KFr2At3 (P-3m1); r²SCAN+rVV10; electric field gradient V_zz at Fr: -5.68 ×10²¹ V/m²; asymmetry parameter of the electric field gradient at Fr: 0.00; electric field gradient V_zz at K: 0.54 ×10²¹ V/m²; asymmetry parameter of the electric field gradient at K: 0.00; magnitude of C_Q(K): 0.793 MHz; max. NQR freq. (K): 0.397 MHz
Ti2Sc2Ge2N (I4/mmm); r2SCAN; electric field gradient V_zz at N: 2.73 ×10²¹ V/m²; asymmetry parameter of the electric field gradient at N: 0.06; magnitude of C_Q(N): 1.35 MHz; max. NQR freq. (N): 1.03 MHz
Nb2Ni9Ag (P4/mmm); r2SCAN; electric field gradient V_zz at Nb: 0.57 ×10²¹ V/m²; asymmetry parameter of the electric field gradient at Nb: 0.00; magnitude of C_Q(Nb): 4.40 MHz; max. NQR freq. (Nb): 0.733 MHz
Cu2BaSb2 (C2/m); r2SCAN; electric field gradient V_zz at Ba: -0.66 ×10²¹ V/m²; asymmetry parameter of the electric field gradient at Ba: 0.67; magnitude of C_Q(Ba): 3.74 MHz; max. NQR freq. (Ba): 2.01 MHz; electric field gradient V_zz at Cu: 1.71 ×10²¹ V/m²; asymmetry parameter of the electric field gradient at Cu: 0.09